First-principles data

When a slab model of the orthorhombic Pca21 HfO₂ (001) surface (free-standing, 6 cation layers) (polar axis c, with 1 × (3 O replaced by 2 N) on each face per 26 Å² cell, faces named by its polarization as cut) is calculated with LDA on r2SCAN+rVV10 geometries (remark: not checked against measurements), the energy of the parent bulk crystal relative to the bulk monoclinic (P21/c) phase is 48.6 meV per cation.
When a slab model of the orthorhombic Pca21 Hf₀.₅Zr₀.₅O₂ (001) surface (free-standing, 6 cation layers) (polar axis along c, alternating Hf/Zr layers, uptake of 3 H₂O per 26 Å² on each face, face polarity labels taken from the as-cut slab) is calculated with LDA on r2SCAN+rVV10 geometries (remark: not checked against measurements), the energy of the parent bulk crystal relative to the bulk monoclinic (P21/c) phase is 43.9 meV per cation.
We ran PBEsol on r2SCAN+rVV10 geometries on a slab model of the orthorhombic Pca21 ZrO₂ (001) surface (free-standing, 6 cation layers) (polar axis [001], 2 HCl added to each side of the 27 Å² surface cell, positive and negative refer to the as-cut polarization) (remark: not checked against measurements) and found that its energy of the parent bulk crystal relative to the bulk monoclinic (P21/c) phase is 52.3 meV per cation.